Calculated properties

| Compound | Functional | Remark | Rate per path of descending the step by a hop (25 °C) [s⁻¹] | Rate per path of descending the step by a hop (100 °C) [s⁻¹] | Rate per path of descending the step by a hop (250 °C) [s⁻¹] | Rate per path of descending the step by a hop (400 °C) [s⁻¹] |
|---|---|---|---|---|---|---|
| single Cu adatom at an A step (with a square microfacet) of Pt(111) | transition-state theory on r2SCAN+rVV10 with PBEsol's prefactor | this method missed its lab check on barriers; the slab's magnetism may be an artefact | 5.6e+06 | 7.7e+07 | 1.5e+09 | 7.8e+09 |
| a single Cu adatom at a close-packed step of Rh(100) | transition-state theory on r2SCAN+rVV10 with PBEsol's prefactor | this method missed its lab check on barriers; the program warned about an electronic state; the slab's magnetism may be an artefact | 0.00017 | 0.33 | 1900 | 220000 |
| single Cu adatom at a B-type step on Cu(111) with 50% Mg in the edge row, at every other site | transition-state theory on r2SCAN+rVV10 | this method missed its lab check on barriers; the adatom is metastable, as it's lower once it enters or rearranges the surface; the added element's arrangement is assumed | 11 | 2600 | 1.3e+06 | 4.2e+07 |
| isolated Mo adatom at an Ag-alloyed close-packed step edge on Mo(110) (Ag in alternate edge sites) | transition-state theory on PBEsol with r2SCAN+rVV10's prefactor | the same calculation in r2SCAN+rVV10 missed its lab check on barriers; the adatom is metastable, as it's lower once it enters or rearranges the surface; the added element's arrangement is assumed | 1.6e-26 | 9.7e-19 | 7e-10 | 5.7e-05 |
| a single Ru adatom at a B step (with a triangular microfacet), with Sn in every third site of its edge, of Ru(0001) | transition-state theory on PBEsol | the same calculation in r2SCAN+rVV10 missed its lab check on barriers; functionals disagree on its spin; the added element's arrangement is assumed | 0.0046 | 4.3 | 10000 | 790000 |
| lone iridium adatom at an A step on Ir(111) whose edge has magnesium in every second site | transition-state theory on r2SCAN+rVV10 | this method missed its lab check on barriers; the adatom is metastable, as it's lower once it enters or rearranges the surface; the added element's arrangement is assumed | 6.9e-08 | 0.00058 | 17 | 5200 |
| a single Cu adatom at a close-packed step of W(110) | transition-state theory on r2SCAN+rVV10 | this method missed its lab check on barriers; the slab's magnetism may be an artefact | 1800 | 100000 | 1e+07 | 1.3e+08 |
| lone Mo adatom at a step of Ta(110) whose edge runs along a close-packed row | transition-state theory on PBEsol | the same calculation in r2SCAN+rVV10 missed its lab check on barriers | 5.9e-24 | 8.7e-17 | 1.3e-08 | 0.00044 |